Simulation summary

- amorphous 3:1:1 indium-gallium-zinc oxide, In atom (neighbours O at 2.09, 2.09, 2.10, 2.16 and 2.21 Å; nearest metal Zn at 3.09 Å; 4.26 Å from the defect) at an O vacancy with one H 3.0 Å away (charge 0; as H on metal; the missing O was bonded to 2 In, 1 Ga and 1 Zn; the metals nearest to the vacant site are In at 2.0 Å, In at 2.1 Å, In at 2.5 Å, Zn at 2.6 Å and Ga at 3.2 Å): LAK on r2SCAN geometries (remark: not checked against measurements; a learned potential made the glass; the isotropic part lacks core polarization; this form is never the stable one in HSE06) isotropic ¹¹⁵In hyperfine coupling 33.8 MHz, principal ¹¹⁵In hyperfine value (smallest in size) 32.1 MHz, principal ¹¹⁵In hyperfine value (middle in size) 32.5 MHz, principal ¹¹⁵In hyperfine value (largest in size) 36.8 MHz
- SiO2(101) (α-cristobalite, 4.9 single silanols/nm²), reaction O-Ge(OMe)3* + Se(SiMe3)2 → O-Ge(OMe)2(Se(SiMe3))* + SiMe3(OMe) (ligand swap with a co-reactant; following O-H* + Ge(OMe)4 → O-Ge(OMe)3* + MeOH; the grafted Ge is bonded to one O of the surface), 1.63 nm² cell: RPBE//r2SCAN+rVV10 (remark: not checked against measurements) adsorption energy before reaction (negative if bound) 0.38 eV, reaction energy (from the separated reactants to the separated products) -0.47 eV, reaction energy (from the separated reactants to the separated products, at the best site found) -0.50 eV, reaction energy (from the separated reactants to the adsorbed products, before desorption) -0.15 eV, desorption energy of the gaseous product -0.32 eV
- bare (0001) surface of α-Al2O3, Cl atom (bonded to W; Cl-W 2.29 Å) of intact adsorbed WOCl4, coverage 0.73 per nm²: r2SCAN on r2SCAN+rVV10 geometries (remark: partly dissociated, with a bond stretched by over 18%; at best metastable, as a reacted form is lower; a bond of the surface opens) Bader charge of Cl (ground state) -0.47 e
- monoclinic zirconia, Ca_Zr–C_O, charge -1, spin 1/2, on the O site with 3 Zr at a mean 2.09 Å, about C1 symmetry, nucleus: O with 1 C at 1.44 Å and 3 Zr at 2.22 to 2.25 Å, 1.44 Å from the atom with the most spin: DD-PBE0 on HSE06 geometries isotropic ¹⁷O hyperfine coupling a -9.33 MHz, axial ¹⁷O hyperfine coupling b (A∥ = a + 2b) -12.3 MHz, quadrupole coupling eQVzz/h of ¹⁷O -6.76 MHz, net spin on the atom (in its Voronoi cell) 0.076 electrons